Computed values

Compound & Symmetry & Case & Functional & Remark & Result \\
\hline
reaction Cu(hfac)2* → Cu(hfac)* + hfac* on Al-terminated θ-CuAl2(001) precovered with 3.8 CH3 per nm² & - & 1.83 nm² cell, hfac: hexafluoroacetylacetonate & optB88-vdW//rev-vdW-DF2 & the same calculation in rev-vdW-DF2 missed its lab check on clean surfaces' barriers; the surface itself rearranges; it may split as it lands; the saddle has no imaginary mode on a rigid slab; the search may have missed a lower arrangement of the layer & E$_{TS}$ − E$_{IS}$, with the adsorbed reactant as initial state 0.19 eV \\
cubic C1 Ta1 & #225 & vacancy-mediated migration of nickel, on Ta's site, paired with a vacancy of Ta & RPBE on r²SCAN geometries & not checked against measurements; a lower path may be missing; activation energies built on it missed their lab check & migration barrier in all three dimensions 3.65 eV; maximum saddle-point energy of the dopant-moving jumps, with the lowest dopant–vacancy pair as zero 0.44 eV \\
a-HfO$_2$, initial OH density 6.7 nm⁻², OH → Br exchange 0.8 nm⁻² & - & reaction OH(surface) + 1/2 Br2(g) → Br(surface) + 1/2 O2(g) + 1/2 H2(g), 1.20 nm² cell & RPBE//r²SCAN+rVV10 & not checked against measurements; one patch of a glass that a learned potential made & mean reaction energy between zero coverage and this coverage 1.23 eV \\
Cd & P63/mmc & slip by 1/3[1-100] on (0001) & r2SCAN meta-GGA & - & magnitude of the slip displacement vector 1.710 Å \\
amorphous Si3N4 with 4.3 NH2 and 4.3 NH per nm² & - & reaction N-H* + HfCl4 → N-HfCl3* + HCl at a full inhibitor layer of methanesulfonic acid (bound by MeSO3H + NH2* → CH3SO3* + NH3; 3.4 per nm²), 1.16 nm² cell, gas at 10 Pa & transition-state theory on optB88-vdW//r²SCAN+rVV10 & not checked against measurements; its edge-sharing tetrahedra may be unusually reactive; one patch of a glass that a learned potential made; the slab has a lower form; with estimated vibrations & log k (base 10, k in s⁻¹) for the surface reaction from the adsorbed state at 250 °C -9.6 \\
gaseous GeH3Cl & - & name: chlorogermane & binary-encounter-Bethe (BEB) theory on Hartree-Fock orbitals with an ωB97M-V threshold & - & peak total electron-impact ionisation cross-section 7.84 Å² \\
amorphous In-Ga-Zn oxide (In:Ga:Zn = 4:2:3) & - & O atom (bonded to 1 Ga and 2 Zn; 2.37 Å from the defect) at interstitial H (charge +1; as a hydroxyl; nearest metals Zn at 2.5 Å, Zn at 2.7 Å, Zn at 2.8 Å, In at 2.9 Å and Ga at 3.6 Å) & HSE06 on r²SCAN geometries & such values missed their lab check; a learned potential made the glass & ¹⁷O NMR quadrupolar coupling parameter C_Q 4.87 MHz \\
a 2-atom Al cluster on bare InP(110) & - & lowest form found, unreacted with the surface & DFT (PBEsol) & the same calculation in r2SCAN+rVV10 missed its lab check; may include a change of the surface itself; the flat form isn't level & binding energy per atom relative to isolated adatoms (positive = bound) 0.13 eV; energy cost of splitting off one atom as an isolated adatom 0.26 eV \\
Ga1 N1 & - & nitrogen-on-gallium antisite (N$_\text{Ga}$), charge +3, spin 1/2, about Cs symmetry, nucleus: Ga with 4 N at 1.94 to 1.96 Å, 3.49 Å from the atom with the most spin & DD-PBE0 on HSE06 geometries & the isotropic part lacks core polarization & isotropic hf interaction constant a of ⁶⁹Ga -9.04 MHz; dipolar hyperfine coupling T(⁶⁹Ga) (A∥ = A$_{iso}$ + 2T) 0.50 MHz \\
a-InGaZnO$_4$ obtained at a quenching rate of 270 K ps⁻¹ & - & O atom (bonded to 3 In and 1 Zn; 2.89 Å from the defect) at an O vacancy holding one H (charge +1; as H on metal; the missing O was bonded to 2 In and 2 Zn; nearest metals In at 1.9 Å, In at 2.4 Å, Zn at 2.8 Å, Zn at 2.8 Å and Zn at 3.0 Å) & r2SCAN meta-GGA & such values missed their lab check; a learned potential made the glass & ¹⁷O NMR quadrupolar coupling parameter C_Q -2.23 MHz; EFG asymmetry parameter η 0.38 \\
subsurface C_i beneath Al/Rh-terminated RhAl(110) & - & 1.3 C atoms/nm², most stable site up to 2.15 Å deep & rev-vdW-DF2 & this method missed its lab check on pure metals & absorption energy E$_{abs}$ (C from gaseous CH$_4$ minus 2 H$_2$, negative values exothermic) 3.75 eV; energy relative to the adsorbed state C* 0.74 eV \\
Si-alloyed polar Pca2₁ Hf$_{0.5}$Zr$_{0.5}$O$_2$ with Si on 9.38% of cation sites & - & stress-free, one quasi-random Zr15Hf14Si3O64 cell & r²SCAN+rVV10 & - & cell volume per cation 33.23 Å^3; ⟨δ$_{polar}$⟩ of the anions from fluorite sites 0.195 Å \\